Calculated properties

With LDA, we obtain for a (100)-oriented Ga5N2P3 surface (Imm2) (3.6 Å film) a calculated direct gap E_g,dir of 2.360 eV.